Simulation summary

compound  symmetry  system  method  remark  result
neutral aqueous hydrolysis of Zn(OH)(H₂O)₂–SeH (a cluster mimicking ZnSe) at the Zn–Se bond  -  hydrolyzed in pure water, 3 more waters included explicitly  r2SCAN-D4/SMD//B3LYP-D4  this method missed its lab check; the change with temperature is unreliable; the metal has fewer neighbors than in many solids, so may react far more easily than its film; the metal may hold too few waters; ωB97M-V's barriers on metals are below measured ones  per-bond log10 TST rate (rate in s⁻¹) in water alone at T = 80 °C 5.2; per-bond log10 TST rate (rate in s⁻¹) in water alone at T = 160 °C 6.0
clean m-HfO₂(1̄11) surface with an adsorbed Ti_6 cluster  -  no reaction with the surface  r2SCAN+rVV10  this method missed its lab check; rests on an intact structure that is metastable against reacting with the surface; the program warned about an electronic state; the flat form isn't level  total energy difference, heaped or upright configuration minus flat-lying configuration -0.94 eV
β-Ga2O3  C2/m  Li on Ga's site next to interstitial H, charge +1, spin 1, on the Ga site with 4 O at a mean 1.84 Å, about Cs symmetry, nucleus: O with 1 Li at 1.88 Å and 2 Ga at 1.89 to 2.00 Å, with the most spin, mean of 2 alike  hybrid DFT (HSE06)  -  ¹⁷O Fermi contact term -31.2 MHz; axial component of the ¹⁷O hyperfine tensor, (A∥ − A_iso)/2 -61.4 MHz; e²qQ/h for ¹⁷O -12.0 MHz; η 0.55; net spin within the atom's Voronoi cell 0.799 electrons; s-orbital spin population in the atom's PAW sphere 0.013 electrons
OH-terminated anatase TiO₂(001) (4.7 terminal OH nm⁻²)  -  C atom (bonded to 2 H and 2 C; one of 2 alike) of intact adsorbed BuPO3H2, 0.78 nm⁻² coverage  r2SCAN ΔSCF on r2SCAN+rVV10 geometries  not checked against measurements; the real surface's full reconstruction is left out  core-level C 1s binding-energy shift (relative to C bonded to 2 H and 2 C in gaseous BuPO3H2, a mean over 2 such atoms) -0.27 eV; initial-state part of the C 1s shift (relative to C bonded to 2 H and 2 C in gaseous BuPO3H2, a mean over 2 such atoms) 0.54 eV; final-state (screening) part of the C 1s shift (relative to C bonded to 2 H and 2 C in gaseous BuPO3H2, a mean over 2 such atoms) -0.81 eV
α-quartz silicon dioxide  P3₂21, no. 154  complex formed by B substituting for Si and Ga substituting for Si, lowest-energy configuration for each charge state  hybrid DFT (HSE06)  not checked against measurements  charge-state -1 relaxation volume, Fermi level pinned to the valence band edge -4.2 Å3; relaxation volume ΔV_rel of the -1 charge state, Fermi energy at the conduction band edge -21.0 Å3
rock-salt TaC  Fm-3m  Ru on Ta's site  DFT (PBEsol)  not checked against measurements  Ω_rel -1.8 Å3; rate of change of formation energy with (001) in-plane biaxial tensile strain 63 meV/%; formation energy change per unit tensile strain under [100] uniaxial stress 27 meV/%
N,F-codoped polar orthorhombic Hf₀.₅Zr₀.₅O₂ (Pca2_1) with N on 3.12% and F on 3.12% of the anion sites  -  mechanically free, single Hf₁₆Zr₁₆O₆₀N₂F₂ SQS, monodomain, long axis as 1, polarization as 3, sign of P taken from the fluorite reference  hybrid DFT (HSE06)  not checked against measurements  d33 -1.0 pm/V; d31 -3.9 pm/V; d32 -1.9 pm/V; d15 -3.7 pm/V; d24 5.7 pm/V; effective piezoelectric coefficient d33,f of a clamped film along c -2.59 pm/V
(100) face of rhodium with one hydrogen atom incorporated substitutionally in its first atomic layer  -  H at the vacancy edge, cost of creating the vacancy included  RPBE on rescaled rev-vdW-DF2 geometries  the same calculation in rev-vdW-DF2 missed its lab check on pure metals; metastable, as the impurity lies lower away from the site  substitutional energy of H in place of Rh (H from ½ H₂ gas, Rh to bulk Rh) 0.56 eV; segregation energy relative to the equivalent site 3.7 Å below the surface (negative if this site is favored) -1.20 eV